1. Pd<sub>2</sub>ZrLaSb<sub>2</sub> in #164: DFT-HSE06 volume per atom 22 Å³ per atom
2. Au3NbSeTe3 in R3m: evGW0@PBEsol theoretical energy band gap 1.4 eV